{"compound": "SrCa4(PO4)3F", "space_group": "P63", "system": "at 600 K", "method": "DFT-r2SCAN", "κph [W/m-K]": 1.1, "isotope-pure lattice thermal conductivity (LTC) [W/m-K]": 1.1, "polycrystalline lattice thermal conductivity (100 nm grain size) [W/m-K]": 1.1, "phonon thermal diffusivity [mm²/s]": 0.38, "constant-volume heat capacity [MJ/(m³ K)]": 2.88, "Cv-weighted anharmonic phonon linewidth as % of frequency": 7.6}